Computed values

Calculations on Ga<sub>5</sub>P<sub>3</sub>Se<sub>3</sub> in Pmm2, no. 25 (wavelength: 430, thickness: 400, diameter: 20, bias: 0.8, gap: HSE06, bands: semilocal) with HSE06, with r²SCAN's spin-orbit correction yield a computed absorber energy bandgap (E<sub>g</sub>) in the photodiode of 1.60 eV.
Calculations on V<sub>2</sub>O<sub>5</sub> (vanadium oxide) in Pnma, no. 62 (wavelength: 248, thickness: 2000, diameter: 80, bias: 5, gap: HSE06, bands: semilocal) with HSE06, without spin-orbit coupling yield a computed absorber energy bandgap (E<sub>g</sub>) in the photodiode of 3.56 eV.
Calculations on GeTe2O8 in Cc (wavelength: 266, thickness: 1200, diameter: 40, bias: 3, gap: HSE06, bands: semilocal) with HSE06, with r²SCAN's spin-orbit correction yield a computed absorber energy bandgap (E<sub>g</sub>) in the photodiode of 3.47 eV.
With HSE06, with r²SCAN's spin-orbit correction, we obtain for As<sub>2</sub>TeO<sub>8</sub> in Cc, no. 9 (wavelength: 266, thickness: 1200, diameter: 40, bias: 3, gap: HSE06, bands: semilocal) a computed absorber energy bandgap (E<sub>g</sub>) in the photodiode of 3.50 eV.